Computed values

DFT-PBEsol run on tetragonal Ag₂LiPS₄ (space group I4̄2m) finished: K_0 = 51 GPa